First-principles data

crystal & case & functional & remark & EA [eV] \\
\hline
BaSn$_3$O$_4$ & isolated sheet, using the PbSn$_3$O$_4$ cell parameters & HSE06 hybrid DFT & doubtful & 3.73 \\
ordered WS$_{1.5}$Se$_{0.5}$ & isolated sheet & DFT-LDA & doubtful & 3.94 \\
GeS & isolated sheet & DFT (PBEsol) & - & 3.32 \\
GeSe & isolated sheet & DFT (PBE) & doubtful & 3.78 \\
GeSSe & isolated sheet, +0.8% in-plane biaxial strain & DFT (PBE) & doubtful & 5.70 \\
HgBr$_2$ & isolated sheet & HSE06@PBE & - & 4.53 \\
ZrPtS$_2$Se$_2$ & isolated sheet & HSE06@PBE & doubtful & 4.62 \\
WMoSe3Te & sheet & rev-vdW-DF2 & doubtful & 4.14 \\